Simulation summary

* Al$_4$Si$_9$P$_3$ (P$\bar{4}$m2): GGA-PBEsol volume 21 Å³/atom
* chromium(III) sulfide (C2/m): r²SCAN volume 18 Å³/atom
* Mg$_3$Si$_2$Te$_6$ (P$\bar{3}$1c): r2SCAN+rVV10 volume 29 Å³/atom
* Li$_2$CaSi$_3$ (P6/mmm): GGA-PBEsol volume 16 Å³/atom
* LaPd$_3$H$_4$ (Pm$\bar{3}$m): r²SCAN volume 11 Å³/atom
* GaTiO$_3$I (R$\bar{3}$): r²SCAN volume 21 Å³/atom
* Na$_2$RhH$_3$ (Immm): r²SCAN volume 12 Å³/atom
* SrAlSiH (P3m1): r²SCAN volume 19 Å³/atom